{"compound": "tetragonal V2MoRu3", "space_group": "P4/mmm", "system": "(110) surface, 8.2 Å film", "method": "HISS", "remark": "doubtful: it includes the strain energy of another functional's geometry", "surface energy [J/m²]": 2.83}
{"compound": "Hg4Sr3ZnO8", "space_group": "R-3m", "method": "HSE06+BSE", "binding energy of the lowest direct exciton [eV]": 0.834, "refractive index at 589 nm with excitons": 2.121}
{"compound": "tetragonal CuAlSe2", "space_group": "P42/m", "system": "(101) surface, 12.5 Å film", "method": "PBEsol+D3(BJ)", "electron affinity [eV]": 3.63}
{"compound": "TiCuSb", "space_group": "I4/mmm", "system": "(100) surface, 11.6 Å film", "method": "r2SCAN", "density of states within about 0.2 eV of the Fermi level [states/eV per atom]": 0.558}
{"compound": "triclinic La3Pt3Ge", "space_group": "P-1", "method": "HSE06", "density of states within about 0.4 eV of the Fermi level [states/eV per atom]": 0.599}
{"compound": "orthorhombic Nb14WRh", "space_group": "Cmmm", "method": "HSE06", "density of states within about 0.4 eV of the Fermi level [states/eV per atom]": 0.896}
{"compound": "rhombohedral Sr3V2O8", "space_group": "R-3m", "system": "In replacing Sr (10-fold site), 16.7% In", "method": "r2SCAN", "remark": "doubtful: the moment doesn't fit the electron count, so bands are partly filled on this k-mesh", "net spin moment of the cell [μB]": 0.875, "largest spin moment on one atom [μB]": 0.238}
{"compound": "tetragonal Zr2PtGe2", "space_group": "P4/mbm", "system": "(100) surface, 6.5 Å film", "method": "HISS", "electron affinity [eV]": 3.36}
{"compound": "rhombohedral Co3Cu", "space_group": "R-3m", "system": "(11-20) surface, 7.4 Å film", "method": "PBEsol", "surface energy [J/m²]": 2.64}
{"compound": "LaIr2CoAl4", "space_group": "R-3m", "system": "neutral Al vacancy (13-fold site), 32-atom cell, from the pure elements", "method": "PBEsol", "formation energy [eV]": 3.69}
{"compound": "monoclinic BaCuBiTe3", "space_group": "P21/m", "system": "(010) surface, 8.8 Å film", "method": "r2SCAN", "electron affinity [eV]": 3.23}
{"compound": "NiAs-type TiS", "system": "In replacing Ti, 1 in 18", "method": "r2SCAN+SOC", "substitution energy [eV]": 4.20}
{"compound": "tetragonal PdPtNi2Ge2", "space_group": "P4mm", "system": "Ga replacing Ge (next to 4 Ni, 1 Pd and 4 Pt), 1 in 8", "method": "PBEsol", "density of states within about 0.4 eV of the Fermi level [states/eV per atom]": 0.220}
{"compound": "trigonal KLi2LuSb2", "space_group": "P-3m1", "system": "(11-20) surface, 9.2 Å film", "method": "PBEsol", "ionization energy [eV]": 3.36}
{"compound": "La2Pd3AuSb4", "space_group": "C222", "system": "Pb substituting for Sb (site 2 of 3), 1 in 12", "method": "r2SCAN+SOC", "density of states within about 0.4 eV of the Fermi level [states/eV per atom]": 0.370}
{"compound": "tetragonal Sc2Zn", "space_group": "I4/mmm", "system": "(100) surface, 9.8 Å film", "method": "HSE06", "work function [eV]": 3.34}